{"formula": "amorphous In-Ga-Zn oxide (In:Ga:Zn = 3:2:1)", "case": "O atom (bonded to 1 In, 1 Ga and 1 Zn; 3.37 Å from the defect) at an O vacancy (charge 0; the missing O was bonded to 1 In, 1 Ga and 1 Zn; nearest metals Zn at 2.1 Å, In at 2.3 Å, Ga at 2.5 Å, Ga at 2.6 Å and Zn at 3.2 Å)", "xc": "HSE06 on r²SCAN geometries", "remark": "such values missed their lab check; a learned potential made the glass", "¹⁷O NMR quadrupolar coupling parameter C_Q [MHz]": 5.08}
{"formula": "amorphous indium-gallium oxide (1:5 In:Ga)", "case": "O atom (neighbours Ga at 1.90 Å (which has 4 O), Ga at 1.93 Å (4 O), Ga at 1.97 Å (4 O); 1.5 Å from the defect) at an O vacancy (charge +2; the missing O was bonded to 3 Ga; nearest metals Ga at 1.4 Å, Ga at 2.2 Å, Ga at 2.4 Å, Ga at 3.4 Å and Ga at 3.5 Å)", "xc": "r²SCAN", "remark": "such values missed their lab check; a learned potential made the glass; the structure isn't a minimum in HSE06; includes a lasting rearrangement of the glass", "¹⁷O NMR quadrupolar coupling parameter C_Q [MHz]": 4.82, "electric-field-gradient (EFG) asymmetry η": 0.36}
{"formula": "amorphous oxide with a metal composition of In:Ga:Zn = 2:1:3", "case": "O atom (bonded to 2 In and 2 Zn; 3.09 Å from the defect) at an O vacancy (charge +2; the missing O was bonded to 1 In and 3 Zn; nearest metals Zn at 1.9 Å, Zn at 2.1 Å, In at 2.5 Å, Zn at 2.6 Å and Zn at 3.1 Å)", "xc": "LAK on r²SCAN geometries", "remark": "such values missed their lab check; a learned potential made the glass", "¹⁷O NMR quadrupolar coupling parameter C_Q [MHz]": -1.48}
{"formula": "amorphous form of InGaZnO4", "case": "O atom (bonded to 1 Ga and 2 Zn; 1.65 Å from the defect) at interstitial H (charge +1; as a hydroxyl; nearest metals Zn at 2.6 Å, In at 2.6 Å, Ga at 2.6 Å, In at 2.7 Å and Zn at 2.8 Å)", "xc": "LAK on r²SCAN geometries", "remark": "such values missed their lab check; a learned potential made the glass; includes a lasting rearrangement of the glass", "¹⁷O NMR quadrupolar coupling parameter C_Q [MHz]": -3.12}
{"formula": "amorphous In-Ga-Zn oxide (In:Ga:Zn = 3:1:1)", "case": "O atom (bonded to 4 In; 3.12 Å from the defect) at interstitial H (charge -1; as a hydroxyl; nearest metals Ga at 2.4 Å, In at 2.5 Å, In at 2.6 Å, Ga at 2.9 Å and In at 3.1 Å)", "xc": "LAK on r²SCAN geometries", "remark": "such values missed their lab check; a learned potential made the glass; it may ionize in a larger cell; metals trap two of the electrons, and in HSE06 such forms are almost never as stable as charge +1; includes a lasting rearrangement of the glass; the sign means little, as η is near 1", "¹⁷O NMR quadrupolar coupling parameter C_Q [MHz]": 1.16}
{"formula": "amorphous gallium-zinc oxide (2:1 Ga:Zn)", "case": "O atom (bonded to 3 Ga; 3.20 Å from the defect) at interstitial H (charge -1; as H on metal; nearest metals Ga at 1.6 Å, Ga at 2.7 Å, Zn at 2.8 Å, Zn at 3.0 Å and Ga at 3.0 Å)", "xc": "LAK on r²SCAN geometries", "remark": "such values missed their lab check; a learned potential made the glass; usually not the lowest form at this charge; includes a lasting rearrangement of the glass", "¹⁷O NMR quadrupolar coupling parameter C_Q [MHz]": 5.63}
{"formula": "amorphous gallium-zinc oxide (1:5 Ga:Zn)", "case": "O atom (neighbours Zn at 1.92 Å (which has 3 O), Zn at 1.92 Å (5 O), Zn at 1.95 Å (4 O), Zn at 1.96 Å (3 O); 2.53 Å from the defect) at an O vacancy holding one H (charge -1; as H on metal; the missing O was bonded to 4 Zn; nearest metals Zn at 1.6 Å, Zn at 1.7 Å, Zn at 1.7 Å, Zn at 2.2 Å and Zn at 3.5 Å)", "xc": "r²SCAN", "remark": "such values missed their lab check; a learned potential made the glass; metals trap two of the electrons, and in HSE06 such forms are almost never as stable as charge +1", "¹⁷O NMR quadrupolar coupling parameter C_Q [MHz]": -1.37, "electric-field-gradient (EFG) asymmetry η": 0.30}
{"formula": "amorphous form of Ga2O3", "case": "O atom (bonded to 3 Ga at 1.84 to 1.95 Å), quenched sample no. 6, free of defects", "xc": "r²SCAN", "remark": "such values missed their lab check; a learned potential made the glass", "¹⁷O NMR quadrupolar coupling parameter C_Q [MHz]": 4.90, "electric-field-gradient (EFG) asymmetry η": 0.48}
{"formula": "amorphous indium-gallium oxide (3:1 In:Ga)", "case": "O atom (bonded to 3 In and 1 Ga; to 3 In without the defect; 3.20 Å from the defect) at interstitial H (charge -1; as a hydroxyl; nearest metals In at 2.6 Å, In at 2.6 Å, In at 2.9 Å, In at 3.2 Å and In at 3.5 Å)", "xc": "LAK on r²SCAN geometries", "remark": "such values missed their lab check; a learned potential made the glass; metals trap two of the electrons, and in HSE06 such forms are almost never as stable as charge +1", "¹⁷O NMR quadrupolar coupling parameter C_Q [MHz]": 2.22}
{"formula": "amorphous oxide with a metal composition of In:Ga:Zn = 1:3:6", "case": "O atom (bonded to 1 Ga and 3 Zn; to 1 Ga and 2 Zn without the defect; 2.90 Å from the defect) at an O vacancy (charge +2; the missing O was bonded to 1 Ga and 3 Zn; nearest metals Zn at 2.0 Å, Zn at 2.5 Å, Zn at 2.8 Å, Zn at 2.8 Å and Ga at 3.0 Å)", "xc": "LAK on r²SCAN geometries", "remark": "such values missed their lab check; a learned potential made the glass; includes a lasting rearrangement of the glass", "¹⁷O NMR quadrupolar coupling parameter C_Q [MHz]": -2.57}
{"formula": "amorphous indium-zinc oxide (1:2 In:Zn)", "case": "O atom (bonded to 2 In and 2 Zn at 2.02 to 2.08 Å), quenched sample no. 6, free of defects", "xc": "r²SCAN", "remark": "such values missed their lab check; a learned potential made the glass", "¹⁷O NMR quadrupolar coupling parameter C_Q [MHz]": 2.45, "electric-field-gradient (EFG) asymmetry η": 0.43}
{"formula": "amorphous oxide with a metal composition of In:Ga:Zn = 2:3:1", "case": "O atom (bonded to 1 In, 1 Ga and 1 Zn; 2.66 Å from the defect) at an O vacancy with one H 6.0 Å away (charge -1; as H on metal; the missing O was bonded to 1 In and 2 Ga; the metals nearest to the vacant site are In at 2.0 Å, Zn at 2.3 Å, Ga at 2.5 Å, Ga at 3.0 Å and In at 3.1 Å)", "xc": "HSE06 on r²SCAN geometries", "remark": "such values missed their lab check; a learned potential made the glass; it may ionize in a larger cell; metals trap two of the electrons, and in HSE06 such forms are almost never as stable as charge +1", "¹⁷O NMR quadrupolar coupling parameter C_Q [MHz]": 4.64}
{"formula": "amorphous indium-gallium oxide (1:1 In:Ga)", "case": "O atom (bonded to 2 In and 1 Ga; 3.04 Å from the defect) at an O vacancy holding one H (charge -1; as H on metal; the missing O was bonded to 1 In and 3 Ga; nearest metals In at 1.5 Å, Ga at 1.7 Å, Ga at 2.1 Å, Ga at 2.7 Å and Ga at 3.0 Å)", "xc": "HSE06 on r²SCAN geometries", "remark": "such values missed their lab check; a learned potential made the glass; metals trap two of the electrons, and in HSE06 such forms are almost never as stable as charge +1; includes a lasting rearrangement of the glass", "¹⁷O NMR quadrupolar coupling parameter C_Q [MHz]": 6.25}
{"formula": "amorphous indium-zinc oxide (1:5 In:Zn)", "case": "O atom (bonded to 4 Zn; 3.70 Å from the defect) at an O vacancy (charge 0; the missing O was bonded to 1 In and 3 Zn; nearest metals Zn at 1.5 Å, Zn at 2.0 Å, Zn at 2.4 Å, In at 2.5 Å and Zn at 3.1 Å)", "xc": "LAK on r²SCAN geometries", "remark": "such values missed their lab check; a learned potential made the glass", "¹⁷O NMR quadrupolar coupling parameter C_Q [MHz]": -2.55}
{"formula": "amorphous oxide with a metal composition of In:Ga:Zn = 4:1:1", "case": "O atom (bonded to 2 In, 1 Ga and 1 Zn at 1.92 to 2.25 Å), quenched sample no. 7, free of defects", "xc": "r²SCAN", "remark": "such values missed their lab check; a learned potential made the glass", "¹⁷O NMR quadrupolar coupling parameter C_Q [MHz]": -2.37, "electric-field-gradient (EFG) asymmetry η": 0.27}
{"formula": "amorphous gallium-zinc oxide (5:1 Ga:Zn)", "case": "O atom (bonded to 3 Ga at 1.84 to 2.02 Å), quenched sample no. 5, free of defects", "xc": "r²SCAN", "remark": "such values missed their lab check; a learned potential made the glass", "¹⁷O NMR quadrupolar coupling parameter C_Q [MHz]": 4.39, "electric-field-gradient (EFG) asymmetry η": 0.47}
{"formula": "amorphous form of In2O3", "case": "O atom (bonded to 4 In at 2.10 to 2.49 Å) (the higher in coupling of 2 such), quenched sample no. 6, free of defects", "xc": "r²SCAN", "remark": "such values missed their lab check; a learned potential made the glass", "¹⁷O NMR quadrupolar coupling parameter C_Q [MHz]": 3.41, "electric-field-gradient (EFG) asymmetry η": 0.24}
{"formula": "amorphous oxide with a metal composition of In:Ga:Zn = 1:4:1", "case": "O atom (bonded to 3 In at 2.03 to 2.22 Å), quenched sample no. 4, free of defects", "xc": "HSE06 on r²SCAN geometries", "remark": "such values missed their lab check; a learned potential made the glass", "¹⁷O NMR quadrupolar coupling parameter C_Q [MHz]": 4.05}
{"formula": "amorphous indium-gallium oxide (1:2 In:Ga)", "case": "O atom (bonded to 3 In and 1 Ga; to 2 In and 1 Ga without the defect; 2.83 Å from the defect) at interstitial H (charge -1; as H on metal; nearest metals In at 1.8 Å, In at 1.9 Å, Ga at 2.6 Å, Ga at 3.0 Å and Ga at 3.1 Å)", "xc": "LAK on r²SCAN geometries", "remark": "such values missed their lab check; a learned potential made the glass; usually not the lowest form at this charge; includes a lasting rearrangement of the glass", "¹⁷O NMR quadrupolar coupling parameter C_Q [MHz]": 2.86}
{"formula": "amorphous gallium-zinc oxide (1:1 Ga:Zn)", "case": "O atom (bonded to 1 Ga and 2 Zn at 1.84 to 1.96 Å), quenched sample no. 3, free of defects", "xc": "HSE06 on r²SCAN geometries", "remark": "such values missed their lab check; a learned potential made the glass", "¹⁷O NMR quadrupolar coupling parameter C_Q [MHz]": 3.63}
{"formula": "amorphous In-Ga-Zn oxide (In:Ga:Zn = 1:2:1)", "case": "O atom (neighbours Zn at 1.92 Å (which has 3 O), Ga at 2.00 Å (4 O), Zn at 2.10 Å (5 O), In at 2.11 Å (4 O); 2.46 Å from the defect) at an O vacancy holding one H (charge +1; as H on metal; the missing O was bonded to 1 In, 1 Ga and 1 Zn; nearest metals Ga at 1.8 Å, Zn at 2.3 Å, In at 2.6 Å, Ga at 3.2 Å and Zn at 3.3 Å)", "xc": "r²SCAN", "remark": "such values missed their lab check; a learned potential made the glass", "¹⁷O NMR quadrupolar coupling parameter C_Q [MHz]": 2.13, "electric-field-gradient (EFG) asymmetry η": 0.71}
{"formula": "amorphous oxide with a metal composition of In:Ga:Zn = 1:1:4", "case": "O atom (bonded to 2 In and 2 Zn; to 2 In and 1 Zn without the defect; 3.46 Å from the defect) at an O vacancy with one H 3.8 Å away (charge -1; as H on metal; the missing O was bonded to 1 In, 1 Ga and 2 Zn; the metals nearest to the vacant site are Zn at 1.6 Å, In at 1.6 Å, Zn at 2.1 Å, Zn at 2.4 Å and Ga at 2.9 Å)", "xc": "LAK on r²SCAN geometries", "remark": "such values missed their lab check; a learned potential made the glass; it may ionize in a larger cell; metals trap two of the electrons, and in HSE06 such forms are almost never as stable as charge +1; the sign means little, as η is near 1", "¹⁷O NMR quadrupolar coupling parameter C_Q [MHz]": 1.34}
{"formula": "amorphous oxide with a metal composition of In:Ga:Zn = 5:1:3", "case": "O atom (bonded to 2 In, 1 Ga and 1 Zn; to 1 In, 1 Ga and 1 Zn without the defect; 2.57 Å from the defect) at interstitial H (charge -1; as H on metal; nearest metals In at 2.0 Å, In at 2.0 Å, Zn at 2.6 Å, Zn at 3.0 Å and Ga at 3.2 Å)", "xc": "HSE06 on r²SCAN geometries", "remark": "such values missed their lab check; a learned potential made the glass; usually not the lowest form at this charge; the sign means little, as η is near 1", "¹⁷O NMR quadrupolar coupling parameter C_Q [MHz]": -3.07}
{"formula": "amorphous In-Ga-Zn oxide (In:Ga:Zn = 1:3:2)", "case": "O atom (bonded to 1 In, 1 Ga and 2 Zn; 3.81 Å from the defect) at interstitial H (charge +1; as a hydroxyl; nearest metals Ga at 2.4 Å, Ga at 2.5 Å, Ga at 2.5 Å, Zn at 2.6 Å and In at 3.1 Å)", "xc": "LAK on r²SCAN geometries", "remark": "such values missed their lab check; a learned potential made the glass", "¹⁷O NMR quadrupolar coupling parameter C_Q [MHz]": -2.09}